DFT results

Task: estimate the r²SCAN result for Cu$_{4}$Ni [I4/m] (under biaxial strain of -1.2% in the (001) plane) (remark: without LO-TO splitting).
Answer: top zone-centre optical mode 253 cm-1

Task: estimate the r²SCAN result for ordered In$_{0.6}$Ga$_{0.4}$P$_{0.8}$Sb$_{0.2}$ [R3m] (under biaxial strain of -0.8% in the (0001) plane) (remark: without LO-TO splitting).
Answer: top zone-centre optical mode 360 cm-1